Computed values

formula & space group & case & method & μ(Cd) in the lowest-energy state [μB] & defect relaxation volume in the ground state [Å^3] & closest Cd-Ta contact in the lowest-energy structure [Å] & closest Cd-Al contact in the lowest-energy structure [Å] \\
\hline
Ta$_2$AlC & P6$_3$/mmc & Cd diffusing interstitially & r2SCAN & 0 & 16.7 & 2.88 & 3.02 \\